Calculated properties

Task: estimate the PBEsol on rescaled r2SCAN geometries result for (111) cleavage through a layer of substitutional Nb on Rh sites in cubic rhodium metal (space group #225) (niobium sheet concentration 4.0/nm², equivalent to 1 in every 4 primitive planar cells, neutral supercell, split at an interlayer distance of 2.19 Å) (remark: not checked against measurements; may be of another magnetic state).
Answer: change in work of separation per Nb solute atom vs. the undoped crystal, without surface relaxation 0.38 eV, rigid-block cohesive strength estimated at the separation of maximum traction in r2SCAN 37.9 GPa and relative change in cohesive strength vs. the pure crystal (estimated at the r2SCAN peak-stress separation) 0.2 %